Calculations on Li2BaMnV2O8 (P-3, No. 147) with r2SCAN+U yield a swelling with the Li, against the emptied crystal of 3.6 %, a mean voltage for removing all the Li of 3.48 V, a mean binding energy of the Li of 3.48 eV per atom, an energy above rivals with all the Li removed of 5 meV per atom and an energy above rivals once emptied of Li of 5 meV per atom.